Computed values

## In₃PAs₂ [Imm2, no. 44]
LAK results
hole effective mass m_h* harmonically averaged over directions: 0.152 m₀